Computed values

* H at an interstitial site near the interface of nitrided SiO2 on 4H-SiC(11-20), 2.1 Å into the amorphous SiO2 from interface 1, bonded to 1 N at charge +1, bonded to 1 Si at charge -1: HSE06 hybrid DFT (remark: one site in one model; a metastable level; its rebonding leaves an atom further out short of a bond; this method missed its lab check) defect level (0/-1) above EV of 4H-SiC 1.71 eV, depth of the 0/-1 charge transition level below the conduction band edge of 4H-SiC 1.43 eV, Fermi level above the amorphous SiO2 VBM at which charge states 0 and -1 have equal formation energy 4.25 eV, depth of the (0/-1) defect level below the conduction band edge of amorphous SiO2 3.22 eV